Simulation summary

- tetragonal MgSc2Ga (space group P4/mmm): DFT (LDA) formation energy from the elements -0.37 eV atom⁻¹
- HfZrPt2S6Se2 (space group Cm): r2SCAN+D3(BJ) formation energy from the elements -1.17 eV atom⁻¹
- tetragonal In7NP6 (space group I-4m2): DD-r2SCANH calculated band gap 1.00 eV
- Heusler MnCo2Ge, +1.6% uniaxial strain along [111], other dimensions held: rev-vdW-DF2+SOC electronic density of states near the Fermi level (within about 0.2 eV) 0.316 states/eV per atom, maximum local spin moment 3.017 Bohr magnetons, largest magnitude of the atomic orbital moment μL 0.029 Bohr magnetons; vs experiment: unstrained MnCo2Ge (Fm-3m): ordered moment = 3.61 μB (for Mn, spin moment, neutron scattering)
- hexagonal RbCsSc2S4 (space group P-6m2): PET-MAD-S 1.6 (machine-learned potential) formation energy from the elements -2.02 eV atom⁻¹
- hexagonal ScIrGa (space group P-6m2): DFT-PBEsol volume 16.4 Å3/atom
- cubic HfZr3C (space group Pm-3m), on the lattice of HfZr3O: SCAN electronic density of states near the Fermi level (within about 0.2 eV) 1.020 states/eV per atom
- L12 ZrPt3, -0.75% biaxial strain in the (001) plane: EAM (force field) strain energy Es -0.024 meV/atom, average in-plane stress (σxx + σyy)/2 (tensile > 0) 0.000 GPa
- trigonal LaY2NC2 (space group P-3m1), +2% biaxial strain in the (0001) plane: DFT-r2SCAN (remark: without LO-TO splitting) highest-frequency Γ mode without LO–TO splitting 456 cm⁻¹
- rhombohedral boron subphosphide (space group R-3m), at 5 GPa: PET-MAD-S 1.6 (machine-learned potential) directionally averaged lattice thermal conductivity κL at 300 K 147.3 W/mK, κ_lat ⊥ c at 300 K 157.1 W/mK, κL along the c axis at 300 K 127.7 W/mK, lattice thermal conductivity (κxx + κyy + κzz)/3 at 300 K with one isotope per element 162.6 W/mK; vs experiment: B6P (R-3m) at ambient pressure: thermal conductivity = 0.38 W/(cm K) (polycrystal, 298 K, impure oligocrystalline sample)
- tetragonal Ti2NiAu (space group P4mm), +1.2% biaxial strain in the (100) plane: SCAN+rVV10 electronic density of states near the Fermi level (within about 0.2 eV) 0.740 states/eV per atom, average band velocity magnitude at EF 2.940 10⁵ m/s
- tetragonal Nb2Te (space group P4/nmm): HSE12s calculated band gap 0.00 eV
- V2In (space group I4/mmm): DFT-HSE06 volume 15.7 Å3/atom
- Al4As3Sb (space group Amm2): PET-MAD-S 1.6 (machine-learned potential) bulk modulus K 62 GPa
- rhombohedral Rb2I2BrCl3 (space group R3m): RPA@r2SCAN formation energy from the elements -1.28 eV atom⁻¹
- trigonal Pb3Sn3S2Se4 (space group P-3m1): DFT-PBEsol (remark: without LO-TO splitting) highest-frequency Γ mode without LO–TO splitting 225 cm⁻¹
- tetragonal CaAcGaO4 (space group I4mm): DFT-HSE06 calculated band gap 4.87 eV
- In2AlP2As (space group P3m1): PET-OMat-S (machine-learned potential) elastic modulus C44 29.23 GPa, Voigt-Reuss-Hill Poisson ratio ν_VRH 0.270, Vickers hardness (empirical model) 5.029 GPa, longitudinal wave velocity of the polycrystalline aggregate 4.969 km s⁻¹, transverse acoustic velocity vT in polycrystalline form 2.788 km s⁻¹, elastic Debye temperature θD 314.2 K
- rhombohedral Lu2Sc3In2N7 (space group R3m): MACE-MPA-0 (machine-learned potential) volume 12.4 Å3/atom
- cubic BeZn3Te4 (space group P-43m): BLYP+D3(BJ)-ATM lowest zone-centre optic mode frequency (negative when imaginary) 52.31 cm⁻¹, average electronic part of the relative permittivity 8.370, polarization-averaged long-wavelength refractive index 2.893, birefringence Δn (ne − no) 0.000
- orthorhombic CdPtSn2O6 (space group Cmmm), +1.5% uniaxial strain along [001]: DFT-HSE06 volume 12.6 Å3/atom
- monoclinic TiSn2Se6 (space group C2/m), on the lattice of ZrSn2Se6: r2SCAN+rVV10 calculated band gap 0.00 eV
- orthorhombic TiPS (space group Immm): MS0 calculated band gap 0.00 eV
- PtAu (space group R-3m): DFT-PBEsol electronic density of states near the Fermi level (within about 0.2 eV) 0.602 states/eV per atom, average band velocity magnitude at EF 6.409 10⁵ m/s, GH 55.67 GPa, Young's modulus E in the Hill approximation 154.6 GPa, elastic modulus C11 339.7 GPa, elastic modulus C12 182.6 GPa